Simulation summary

| crystal | symmetry | case | theory | result |
|---|---|---|---|---|
| Y₄N₂STe₂ | C2/m | (110) surface plane, 11.1 Å thick layer | vdW-DF-cx | electron affinity (EA) 3.1 eV |
| W2Mo3S2Se8 | - | sheet | LDA | calculated largest Eg near the Fermi energy 1.597 eV; calculated energy of the lowest unoccupied state relative to the highest occupied state 1.597 eV |
| CoMgLi₂F₆ | R3 | - | mBEEF | net spin moment 0.3 μ_B/atom |
| Mg4NbPd5 | P4/mmm | (110) surface, 8.3 Å film | r²SCAN | surface formation energy 1.4 J/m2 |